DFT results

harmonic transition-state theory on RPBE//rev-vdW-DF2 predicts that the reaction COH* → CO* + H* on Si-terminated PtSi(011) (axes b < a < c) (remark: the surface itself rearranges) has a log10 k_f(200 °C) in s⁻¹ of 7.4, a log10 k_f(300 °C) in s⁻¹ of 8.4, a log10 k_f(400 °C) in s⁻¹ of 9.0 and a log10 of the backward rate constant in site⁻¹ s⁻¹ at 300 °C and unit coverages of -4.8.
harmonic transition-state theory on rev-vdW-DF2 predicts that the surface reaction CCHC(C)O_ads → CHC_ads + CCO_ads over Ru(10-11) (remark: this method missed its lab check on barriers) has a log10 k_f(200 °C) in s⁻¹ of 6.0, a log10 k_f(300 °C) in s⁻¹ of 7.4, a log10 k_f(400 °C) in s⁻¹ of 8.3 and a log10 of the backward rate constant in site⁻¹ s⁻¹ at 300 °C and unit coverages of 2.7.
harmonic transition-state theory on r²SCAN+rVV10//rev-vdW-DF2 predicts that the conversion of Ta(N(CH3)2) to Ta plus N(CH3)2 (all adsorbed) on an Al3Ta(110) slab terminated by Al atoms (remark: the same calculation in rev-vdW-DF2 missed its lab check on barriers; no saddle was found on the path) has a log10 k_f(200 °C) in s⁻¹ of 4.1, a log10 k_f(300 °C) in s⁻¹ of 5.5, a log10 k_f(400 °C) in s⁻¹ of 6.6 and a log10 of the backward rate constant in site⁻¹ s⁻¹ at 300 °C and unit coverages of 12.0.
harmonic transition-state theory on optB88-vdW//rev-vdW-DF2 predicts that the elementary step CHCCCHC* → CHCC* + CHC* over the Si termination of C49-TiSi2(021) indexed with a < c < b (remark: the same calculation in rev-vdW-DF2 missed its lab check on barriers; the surface itself rearranges) has a log10 k_f(200 °C) in s⁻¹ of 2.1, a log10 k_f(300 °C) in s⁻¹ of 4.2 and a log10 k_f(400 °C) in s⁻¹ of 5.6.
harmonic transition-state theory on r²SCAN+rVV10//rev-vdW-DF2 predicts that the reaction SiCl* → Cl* + Si* on W(110) (remark: the same calculation in rev-vdW-DF2 missed its lab check on barriers; the saddle is mainly another motion than the bond's breaking) has a log10 k_f(200 °C) in s⁻¹ of 7.4, a log10 k_f(300 °C) in s⁻¹ of 8.2, a log10 k_f(400 °C) in s⁻¹ of 8.8 and a log10 of the backward rate constant in site⁻¹ s⁻¹ at 300 °C and unit coverages of 2.0.
harmonic transition-state theory on r²SCAN+rVV10//rev-vdW-DF2 predicts that the bond scission of adsorbed CH3I that gives CH3* and I* on iridium (111) (remark: the same calculation in rev-vdW-DF2 missed its lab check on barriers) has a log10 k_f(200 °C) in s⁻¹ of 8.0, a log10 k_f(300 °C) in s⁻¹ of 8.9, a log10 k_f(400 °C) in s⁻¹ of 9.5, a log10 of the backward rate constant in site⁻¹ s⁻¹ at 300 °C and unit coverages of -4.7 and a log10 of the reaction probability per gas-surface collision at 300 °C of 0.0.
harmonic transition-state theory on optB88-vdW//rev-vdW-DF2 predicts that the decomposition of the MoCl adsorbate to Mo and Cl adatoms on silicon-terminated Mo5Si3(110) (remark: the same calculation in rev-vdW-DF2 missed its lab check on barriers) has a log10 k_f(200 °C) in s⁻¹ of -3.6, a log10 k_f(300 °C) in s⁻¹ of -0.8, a log10 k_f(400 °C) in s⁻¹ of 1.1 and a log10 of the backward rate constant in site⁻¹ s⁻¹ at 300 °C and unit coverages of 5.2.
harmonic transition-state theory on rev-vdW-DF2 predicts that the reaction SiHOCH(CH2N(CH3)2)(CH3)* → SiOCH(CH2N(CH3)2)(CH3)* + H* on Ni/Si-terminated NiSi(010) (axes b < a < c) (remark: this method missed its lab check on barriers; the surface itself rearranges; the barrier may be too low, as DFT didn't follow the whole path) has a log10 k_f(200 °C) in s⁻¹ of 6.9, a log10 k_f(300 °C) in s⁻¹ of 8.1, a log10 k_f(400 °C) in s⁻¹ of 8.9 and a log10 of the backward rate constant in site⁻¹ s⁻¹ at 300 °C and unit coverages of 5.3.
harmonic transition-state theory on optB88-vdW//rev-vdW-DF2 predicts that the reaction CCCC* → 2 C2* on Ni-terminated δ-Ni2Si(100) (axes b < a < c) (remark: the same calculation in rev-vdW-DF2 missed its lab check on barriers) has a log10 k_f(200 °C) in s⁻¹ of 0.8, a log10 k_f(300 °C) in s⁻¹ of 2.8, a log10 k_f(400 °C) in s⁻¹ of 4.2 and a log10 of the backward rate constant in site⁻¹ s⁻¹ at 300 °C and unit coverages of 2.3.
harmonic transition-state theory on RPBE//rev-vdW-DF2 predicts that the reaction CH3C(CH2)CH3* → CH3C(CH)CH3* + H* on Si-terminated hexagonal MoSi2(10-11) has a log10 k_f(200 °C) in s⁻¹ of 3.7, a log10 k_f(300 °C) in s⁻¹ of 5.3, a log10 k_f(400 °C) in s⁻¹ of 6.4, a log10 of the backward rate constant in site⁻¹ s⁻¹ at 300 °C and unit coverages of 7.6 and a log10 of the reaction probability per gas-surface collision at 300 °C of -9.7.
harmonic transition-state theory on r²SCAN+rVV10//rev-vdW-DF2 gives the reaction Co(cyclo[CCHCHCHCH])(Cp)* → Co(Cp)* + cyclo[CCHCHCHCH]* on Al/Co-terminated CoAl(110) (remark: the same calculation in rev-vdW-DF2 missed its lab check on barriers; the energy of spin polarization is rev-vdW-DF2's; the program warned about an electronic state; the slab's lower magnetic state isn't used) a log10 k_f(200 °C) in s⁻¹ of 3.4, a log10 k_f(300 °C) in s⁻¹ of 5.2, a log10 k_f(400 °C) in s⁻¹ of 6.4 and a log10 of the backward rate constant in site⁻¹ s⁻¹ at 300 °C and unit coverages of 9.3.
harmonic transition-state theory on rev-vdW-DF2 gives breakdown of Al(C2H5)Cl already adsorbed on Al/Rh-terminated RhAl(110) into AlCl* and C2H5* (remark: this method missed its lab check on barriers) a log10 k_f(200 °C) in s⁻¹ of 7.1, a log10 k_f(300 °C) in s⁻¹ of 8.0, a log10 k_f(400 °C) in s⁻¹ of 8.6 and a log10 of the backward rate constant in site⁻¹ s⁻¹ at 300 °C and unit coverages of 8.6.
harmonic transition-state theory on r²SCAN+rVV10//rev-vdW-DF2 gives Cl atom transfer from adsorbed SiCl2CH2CHCH2 to the Si-terminated NiSi2(111) surface, leaving SiClCH2CHCH2* (remark: the same calculation in rev-vdW-DF2 missed its lab check on barriers) a log10 k_f(200 °C) in s⁻¹ of 5.2, a log10 k_f(300 °C) in s⁻¹ of 6.5, a log10 k_f(400 °C) in s⁻¹ of 7.4 and a log10 of the backward rate constant in site⁻¹ s⁻¹ at 300 °C and unit coverages of 4.6.
harmonic transition-state theory on RPBE//rev-vdW-DF2 predicts that the reaction Al(C2H5)2(Cp)* → Al(C2H5)2* + (Cp)* on Al/Ir-terminated IrAl(110) has a log10 k_f(200 °C) in s⁻¹ of 10.6, a log10 k_f(300 °C) in s⁻¹ of 11.4, a log10 k_f(400 °C) in s⁻¹ of 12.0, a log10 of the backward rate constant in site⁻¹ s⁻¹ at 300 °C and unit coverages of 9.7 and a log10 of the reaction probability per gas-surface collision at 300 °C of -0.4.
harmonic transition-state theory on rev-vdW-DF2 gives SiClI2(ads) → SiI2(ads) + Cl(ads) on TiSi(210) (Si termination, b < c < a setting) (remark: this method missed its lab check on barriers; only an estimate, as no saddle converged) a log10 k_f(200 °C) in s⁻¹ of 12.9, a log10 k_f(300 °C) in s⁻¹ of 13.0 and a log10 k_f(400 °C) in s⁻¹ of 13.0.
harmonic transition-state theory on optB88-vdW//rev-vdW-DF2 gives the reaction NH* → H* + N* on Si-terminated Mo3Si(110) (remark: the same calculation in rev-vdW-DF2 missed its lab check on barriers) a log10 k_f(200 °C) in s⁻¹ of -0.8, a log10 k_f(300 °C) in s⁻¹ of 1.7, a log10 k_f(400 °C) in s⁻¹ of 3.4 and a log10 of the backward rate constant in site⁻¹ s⁻¹ at 300 °C and unit coverages of 7.7.